Calculated properties

## S8Se2Ta2W3 (Cm), 2D slab, 1L
BEEF-vdW results
remark: doubtful: it includes the strain energy of another functional's geometry
formation energy: -0.82 eV atom⁻¹